DFT results

DFT-r2SCAN gives Ba3In9Sn2 [Immm, no. 71] an absorptive part of the interband relative permittivity at 3 eV of 13 and an absorptive part of the interband relative permittivity at 5 eV of 3.8.
DFT-r2SCAN predicts that La3ScAu2 [Ibam] has an absorptive part of the interband relative permittivity at 0.5 eV of 45, an absorptive part of the interband relative permittivity at 0.75 eV of 34, an absorptive part of the interband relative permittivity at 1 eV of 30, an absorptive part of the interband relative permittivity at 1.25 eV of 31, an absorptive part of the interband relative permittivity at 1.5 eV of 27 and an absorptive part of the interband relative permittivity at 2 eV of 21.
DFT-r2SCAN gives HfNb3V8 [P3m1, no. 156] an absorptive part of the interband relative permittivity at 0.5 eV of 87, an absorptive part of the interband relative permittivity at 0.75 eV of 59, an absorptive part of the interband relative permittivity at 1 eV of 52, an absorptive part of the interband relative permittivity at 1.25 eV of 43, an absorptive part of the interband relative permittivity at 1.5 eV of 43 and an absorptive part of the interband relative permittivity at 2 eV of 37.
DFT-r2SCAN gives Ca3Cu2Al7 [R-3m, no. 166] an absorptive part of the interband relative permittivity at 3 eV of 13 and an absorptive part of the interband relative permittivity at 5 eV of 4.9.
DFT-r2SCAN predicts that Ni7Rh [Fm-3m] has an absorptive part of the interband relative permittivity at 0.5 eV of 65, an absorptive part of the interband relative permittivity at 0.75 eV of 42, an absorptive part of the interband relative permittivity at 1 eV of 38, an absorptive part of the interband relative permittivity at 1.25 eV of 38, an absorptive part of the interband relative permittivity at 1.5 eV of 33 and an absorptive part of the interband relative permittivity at 2 eV of 26.
DFT-r2SCAN predicts that Sc2ZrGaO [P4/mmm, no. 123] has an absorptive part of the interband relative permittivity at 0.5 eV of 32, an absorptive part of the interband relative permittivity at 0.75 eV of 24, an absorptive part of the interband relative permittivity at 1 eV of 21, an absorptive part of the interband relative permittivity at 1.25 eV of 20, an absorptive part of the interband relative permittivity at 1.5 eV of 16 and an absorptive part of the interband relative permittivity at 2 eV of 25.
DFT-r2SCAN gives CaPt3P [I4mm, no. 107] an absorptive part of the interband relative permittivity at 3 eV of 15 and an absorptive part of the interband relative permittivity at 5 eV of 5.8.
DFT-r2SCAN gives Ba3Ir4Ge4 [I-43m, no. 217] an absorptive part of the interband relative permittivity at 3 eV of 12 and an absorptive part of the interband relative permittivity at 5 eV of 7.0.
DFT-r2SCAN gives In2Ta2NbS6 [R32] an absorptive part of the interband relative permittivity at 0.5 eV of 2.4, an absorptive part of the interband relative permittivity at 0.75 eV of 1.9, an absorptive part of the interband relative permittivity at 1 eV of 0.86, an absorptive part of the interband relative permittivity at 1.25 eV of 2.0, an absorptive part of the interband relative permittivity at 1.5 eV of 4.5 and an absorptive part of the interband relative permittivity at 2 eV of 9.8.
DFT-r2SCAN predicts that WRh6Zn5 [Cmmm, no. 65] has an absorptive part of the interband relative permittivity at 0.5 eV of 48, an absorptive part of the interband relative permittivity at 0.75 eV of 37, an absorptive part of the interband relative permittivity at 1 eV of 34, an absorptive part of the interband relative permittivity at 1.25 eV of 28, an absorptive part of the interband relative permittivity at 1.5 eV of 25 and an absorptive part of the interband relative permittivity at 2 eV of 26.
r2SCAN+rVV10 gives BiIn4Te3 [I4/mmm, no. 139] an absorptive part of the interband relative permittivity at 0.5 eV of 21, an absorptive part of the interband relative permittivity at 0.75 eV of 13, an absorptive part of the interband relative permittivity at 1 eV of 8.3, an absorptive part of the interband relative permittivity at 1.25 eV of 9.2, an absorptive part of the interband relative permittivity at 1.5 eV of 13 and an absorptive part of the interband relative permittivity at 2 eV of 20.
DFT-r2SCAN gives SrPdAl [Pbcm] an absorptive part of the interband relative permittivity at 3 eV of 6.2 and an absorptive part of the interband relative permittivity at 5 eV of 4.9.